m-zirconium oxide, complex of N substituting for O and Ta substituting for Zr, charge +1, spin 1/2, on the O site with 3 Zr at a mean 2.09 Å, about C1 symmetry, nucleus: Zr with 6 O at 2.03 to 2.26 Å and 1 N at 2.25 Å, 2.25 Å from the atom with the most spin | DD-PBE0 on HSE06 geometries (remark: hardly checked against measurements for such a metal; this charge is never the stable one; the isotropic part lacks core polarization) | ⁹¹Zr anisotropic hyperfine coupling constant b (A∥ = a + 2b): 0.51 MHz